DFT results

## CdMgSeTe in R3m
GGA-PBEsol results
formation energy per atom: -0.75 eV atom⁻¹

## TlAs in P4/nmm
rVV10 results
density: 8.734 g cm⁻³
average nearest-neighbour interatomic distance: 3.030 Å
lattice parameter a: 4.848 Å
lattice constant c: 4.519 Å
Tl-site bond length averaged over the 4 nearest neighbours: 3.030 Å

## SnTe2 in I4/mmm
r2SCAN+rVV10 results
N(E) within ~0.2 eV of E_F: 0.552 states/eV per atom

## AuAg2Sn in P3m1
HSE results
N(E) within ~0.2 eV of E_F: 0.295 states/eV per atom
average v_F: 10.62 10⁵ m/s

## BaSrCuAs2 in Cmc21, +1.5% shear strain between [001] and [010]
GGA-PBEsol results
minimum optical phonon frequency ω_min at the Γ point (imaginary modes negative): 52.58 cm⁻¹

## PbSi7C2Ge6 in Imm2
MACE-MPA-0 (machine-learned potential) results
remark: without LO-TO splitting
ω_max(Γ): 483 cm⁻¹

## Sb2Se2Te in R3m, +1% uniaxial strain along [0001], other dimensions held
HSE06+D3(BJ) results
computed band gap: 0.49 eV

## MgKPCl6 in P312, under biaxial strain of +3.6% in the (10-10) plane, other dimensions fixed
r²SCAN results
remark: without LO-TO splitting
ω_max(Γ): 367 cm⁻¹

## Zn2HgBeMg2Te6 in C2, +6.75% shear deformation between [100] and [010]
GGA-PBEsol results
minimum optical phonon frequency ω_min at the Γ point (imaginary modes negative): 33.17 cm⁻¹

## BaRuAs in P4/nmm, +2% biaxial strain in the (001) plane, other dimensions held
SCAN results
N(E) within ~0.2 eV of E_F: 0.593 states/eV per atom

## MgRb2Cl2Br2 in I4/mmm
LDA+U results
electron band mass: 0.35 m₀

## MoAl2Ba3O9 in P-3m1, pressure: 2 GPa
B3LYP+SOC results
volume: 12.5 A^3/atom

## In3As2 in R-3m
PET-OMat-S (machine-learned potential) results
elastic constant C44: 5.24 GPa
VRH Poisson's ratio: 0.399
longitudinal sound speed in the polycrystalline material: 2.938 km s⁻¹
polycrystalline transverse sound velocity: 1.206 km s⁻¹
Debye characteristic temperature from elastic data: 138.2 K

## Sn2HgMgAs3P in P1
GGA-PBEsol results
formation energy per atom: -0.14 eV atom⁻¹

## TiSe2 in P4_2/mnm
GFN1-xTB (tight binding) results
remark: doubtful: it relaxed to a cell whose proportions differ from the given one's by over 8%; without LO-TO splitting
ω_max(Γ): 267 cm⁻¹

## TiAlO3 in R-3, +1% biaxial strain in the (0001) plane
AM05 results
N(E) within ~0.2 eV of E_F: 0.409 states/eV per atom
spin polarization ratio near the Fermi energy: 97.75 %
largest on-site spin moment: 0.865 μB

## AlNiFeTi in F-43m, ε_biax = +1.5% in the (001) plane
r²SCAN results
remark: without LO-TO splitting
ω_max(Γ): 347 cm⁻¹

## InP in P4_2/mnm
GW (G0W0@r2SCAN) results
computed min. direct gap: 1.491 eV
experimental value: InP (sphalerite, F-43m): band gap = 1.35 eV (at Γ)

## Ga2InAs3 in I-4m2
GGA-PBEsol results
formation energy per atom: -0.26 eV atom⁻¹

## Rb4HCl3 in Cmmm, at 2 GPa
r2SCAN+D3(BJ)-ATM results
average ε_∞: 2.420
n_∞ (orientational average): 1.556

## Zn2CdMgTe4 in P3m1
GGA-PBEsol results
remark: doubtful
average ε_∞: 7.961
mean phonon thermal conductivity κ_ph at a temperature of 300 K: 4.876 W/m-K
lattice contribution to the thermal conductivity normal to the c axis at 300 K: 5.375 W/m-K
lattice thermal conductivity parallel to c (300 K): 3.877 W/m-K
isotopically pure lattice thermal conductivity κ_pure at 300 K, averaged over x, y and z: 4.995 W/m-K
n_∞ (orientational average): 2.821

## BaAs2P in C2/m
LDA results
formation energy per atom: -0.67 eV atom⁻¹

## AlInNi2Pt2Ti2 in P-4m2
SevenNet-0 (machine-learned potential) results
remark: without LO-TO splitting
ω_max(Γ): 285 cm⁻¹

## trigonal BaSi2
HSEsol results
N(E) within ~0.2 eV of E_F: 0.224 states/eV per atom
average v_F: 6.122 10⁵ m/s

## MoPAs in Cmc21, -2.25% biaxial strain in the (001) plane
BEEF-vdW results
N(E) within ~0.2 eV of E_F: 0.166 states/eV per atom
energy difference ΔE with respect to the unstrained lattice: 16.49 meV atom⁻¹
⟨σ_∥⟩ (tension positive): -7.386 GPa

## AlGa3P2AsSb in Pmm2
GGA-PBEsol results
G_VRH: 42.29 GPa
Young's modulus (Voigt–Reuss–Hill average): 106.0 GPa
Γ-point frequency of the computational cell's topmost phonon branch: 397.8 cm⁻¹
E_mix (ref. Ga4P2AsSb and Al4P2AsSb, both Pmm2): -6.354 meV atom⁻¹
VRH Poisson's ratio: 0.253
empirically estimated Vickers hardness: 6.385 GPa

## Sc2P in P4/nmm
GGA-PBEsol results
formation energy per atom: -1.12 eV atom⁻¹

## Sn4Se2STe in Cmmm
r²SCAN results
computed band gap: 0.00 eV

## TiCu2Fr2Te4 in C222
mBEEF results
volume: 34.4 A^3/atom

## ordered InAs0.2Sb0.8 in I-4m2
GGA-PBEsol results
bulk modulus: 45 GPa

## ZrTiAg in P4/nmm
HSE results
volume: 19.1 A^3/atom

## PdLaSi in P-6m2
GGA-PBEsol results
directionally averaged resistivity–mean free path product: 12.98 10⁻¹⁶ Ω m²
ρ_0λ within the basal plane: 10.34 10⁻¹⁶ Ω m²
out-of-plane (c-axis) ρλ product: 26.55 10⁻¹⁶ Ω m²
VRH Poisson's ratio: 0.388
longitudinal sound speed in the polycrystalline material: 4.319 km s⁻¹
polycrystalline transverse sound velocity: 1.847 km s⁻¹